Computed values

Calculations on PtScGe (Pnma, orthorhombic) with r2SCAN+SOC (remark: doubtful: it includes the strain energy of another functional's geometry) yield a formation energy of -1.2 eV per atom.
With DFT-HSE06, we obtain for PtBaO₃ (P6₃mc, hexagonal) a formation energy of -1.6 eV per atom.
Calculations on Hf₃Sc₂YC₆ (C2/m, monoclinic) with DFT-HSE06 (remark: doubtful: it includes the strain energy of another functional's geometry) yield a formation energy of -0.6 eV per atom.
With DFT (LDA), we obtain for an atomically thin sheet of Co₂Te₂ClBr (Pmm2, orthorhombic) (number of layers: 1) (remark: doubtful: it includes the strain energy of another functional's geometry) a formation energy of -0.4 eV per atom.